r²SCAN + dilute-defect thermodynamics gives Al3Zr (zirconium trialuminide) (I4/mmm, #139) (tetragonal D0_23, Zr excess of 0.2 at.%) (remark: this method missed its lab check on diffusion in compounds; a lower path may exist) a Q_eff ∥ c (300 °C, Al antisite-vacancy pair, formation + migration) of 11.60 eV, a Q_eff for c-axis diffusion via divacancies at 300 °C, E_f + Em of 6.85 eV, an apparent activation energy for diffusion parallel to c by the Al interstitial mechanism at 300 °C, formation and migration energies combined of 4.09 eV and an apparent activation energy for diffusion parallel to c by the Zr interstitial mechanism at 300 °C, formation and migration energies combined of 6.98 eV.